Simulation summary

Cs2KScBr6 [Fm-3m] by r2SCAN+rVV10 -> number of electrons in occupied 5p states per Cs atom 6.0, occupied Cs 5p band centre relative to the VBM -6.72 eV, number of electrons in occupied 3p states per K atom 6.0, occupied K 3p band centre relative to the VBM -11.66 eV, number of electrons in occupied 3d states per Sc atom 1.6, number of electrons in occupied 4p states per Br atom 5.6
EuMn2As2 [P-3m1] by r2SCAN -> number of electrons in occupied 5d states per Eu atom 1.6, number of electrons in occupied 4f states per Eu atom 6.9, centroid of the occupied Eu 4f PDOS (E_F = 0) -0.33 eV, number of electrons in occupied 3d states per Mn atom 5.5, centroid of the occupied Mn 3d PDOS (E_F = 0) -3.78 eV, number of electrons in occupied 4s states per As atom 1.6
Ba2SrNbO6 [P21/c] by r2SCAN -> Pugh's ratio B/G 2.59, v_l 5.26 km/s, shear wave velocity 2.66 km/s, Debye sound velocity v_D 2.98 km/s, θ_D 349 K, lower limit of lattice thermal conductivity 0.91 W/m-K
C4H20B20Te4 [P-1] by r2SCAN+rVV10 -> rigidity modulus 7.0 GPa, tensile modulus 17.5 GPa, Poisson's ratio ν 0.25, density 2.46 g/cc, inverse volume compressibility 11.1 GPa, A_U 2.0
LiTlZn2O4 [I-42m] by r2SCAN -> V/N 13 A^3/atom
Fe2MnGa [I4/mmm] by r2SCAN -> main component V_zz of the EFG tensor at Fe -1.61 ×10²¹ V/m², Fe-site field-gradient asymmetry parameter 0.49, main component V_zz of the EFG tensor at Mn -3.09 ×10²¹ V/m², Mn-site field-gradient asymmetry parameter 0.00, magnitude of C_Q(Mn) 24.6 MHz, highest pure quadrupole resonance frequency of manganese 7.39 MHz
Sb2(SO4)3 [R-3] by r2SCAN shifted to the HSE06 gap -> energy at which direct absorption first reaches 1 per micrometre 5.84 eV, calculated onset energy in excess of the band gap E_g 0.05 eV, energy at which direct absorption first reaches 10 per micrometre 5.99 eV, 589 nm absorption coefficient due to k-conserving transitions 0.00 per μm, ideal solar cell efficiency η (thickness L = 0.5 μm, direct absorption) 0.0 %
LaAg4Zn [F-43m] by r2SCAN -> La 5d partial density of states at the Fermi level per eV per La atom 0.91, La 4f partial density of states at the Fermi level per eV per La atom 0.20, Ag 4d partial density of states at the Fermi level per eV per Ag atom 0.055, Zn 3d partial density of states at the Fermi level per eV per Zn atom 0.003
AgNiScF6 [P-31c] by r2SCAN+U -> number of electrons in occupied 4d states per Ag atom 10, occupied Ag 4d band centre relative to the VBM -0.55 eV, number of electrons in occupied 3d states per Ni atom 8.1, occupied Ni 3d band centre relative to the VBM -2.99 eV, number of electrons in occupied 3d states per Sc atom 1.0, occupied Sc 3d band centre relative to the VBM -4.92 eV
ordered HfIn0.5Al0.5 [P4/mmm] by r2SCAN -> reflectance at 450 nm 45 %, reflectance at 550 nm 49 %, reflectance at 633 nm 47 %, reflectance at 650 nm 47 %
NaRuF6 [R-3] by r2SCAN -> average spin moment m_s per Ru site including the moments it induces 3 Bohr magnetons
ordered Hf1.5Zr0.5Rh [P4mm] by r2SCAN -> reflectance dip wavelength 720 nm, dip reflectance 52 %
Li7N2H [R-3m] by r2SCAN shifted to the HSE06 gap -> ordinary index n_o at 589 nm (E ⊥ c) 2.31, real part of the refractive index for E ∥ c at 589 nm 2.34
UWO5 [P2221] by HSE06 -> calculated band-gap energy 1.1 eV
Ba2CaYCo8O14 [P1] by r2SCAN+U -> stiffness matrix element C44 27.2 GPa, stiffness matrix element C55 33.1 GPa, stiffness matrix element C66 40.8 GPa, stiffness matrix element C14 1.7 GPa, stiffness matrix element C15 1.7 GPa, stiffness matrix element C16 -0.5 GPa
LiSrPdAs2 [I-4m2] by r2SCAN -> ρλ along the worst axis 21.2 ×10⁻¹⁶ Ω m²
Y2Rh3IrSi4 [P-4m2] by r2SCAN -> N(E_F) 0.39 per eV per atom
Ni4Rh5 [I4/mmm] by r2SCAN -> interband contribution to ε_2 at 0.5 eV 169, interband contribution to ε_2 at 0.75 eV 94, interband contribution to ε_2 at 1 eV 65, interband contribution to ε_2 at 1.25 eV 53, interband contribution to ε_2 at 1.5 eV 42, interband contribution to ε_2 at 2 eV 27
C18H14BrN3O2S [P-1] by r2SCAN+rVV10 -> energy above hull (E_hull) 289 meV per atom, cohesive energy 5.08 eV/atom, density 1.66 g/cc
Li5Ti2V5O12 [P1] by r2SCAN+U -> calculated band-gap energy 0.7 eV
Fe3Ta2Se8 [Pbam] by r2SCAN -> heat of formation -0.6 eV/atom
Ba2InGaO5 [Imma] by r2SCAN -> m_e* 0.29 m_0
SrAu4Al4 [I4/m] by r2SCAN -> V/N 21 A^3/atom
chalcopyrite Ga2AsP [I-42d] by r2SCAN -> magnitude of C_Q(As) 3.67 MHz, highest pure quadrupole resonance frequency of arsenic 1.83 MHz, main component V_zz of the EFG tensor at P 0.21 ×10²¹ V/m², P-site field-gradient asymmetry parameter 0.00
Nb2SiTe4 [P2/m] by r2SCAN+rVV10 -> C_abs/V of a small sphere in water (400–700 nm) 8.8 μm²/μm³, C_abs/V of a small sphere in water (700–1350 nm) 3.1 μm²/μm³
Y2NiAg [Amm2] by r2SCAN -> average Bader volume of Y 17.4 Å3, average Bader volume of Ni 26.1 Å3, average Bader volume of Ag 28.6 Å3
ScHfGa2 [Amm2] by r2SCAN -> interband contribution to ε_2 at 3 eV 11, interband contribution to ε_2 at 5 eV 11
sodium ferrate(VI) (Na2FeO4) [Cmcm] by r2SCAN+U -> calculated band-gap energy 1.8 eV
BaNi2In [Pmma] by r2SCAN -> number of electrons in occupied 5p states per Ba atom 5.9, centroid of the occupied Ba 5p PDOS (E_F = 0) -13.71 eV, number of electrons in occupied 3d states per Ni atom 8.9, centroid of the occupied Ni 3d PDOS (E_F = 0) -1.56 eV, number of electrons in occupied 5s states per In atom 1.6, centroid of the occupied In 5s PDOS (E_F = 0) -5.60 eV
Yb5Ni4Ge10 [P4/mbm] by r2SCAN -> average Bader volume of Yb 15.4 Å3, average Bader volume of Ni 14.3 Å3, average Bader volume of Ge 20.2 Å3
TcCl2F5 [P-1] by r2SCAN+rVV10 -> V/N 19 A^3/atom
C12H14N4S2 [P-1] by r2SCAN+rVV10 -> stiffness matrix element C44 8.1 GPa, stiffness matrix element C55 5.8 GPa, stiffness matrix element C66 10.3 GPa, stiffness matrix element C14 -2.9 GPa, stiffness matrix element C15 2.0 GPa, stiffness matrix element C16 -6.4 GPa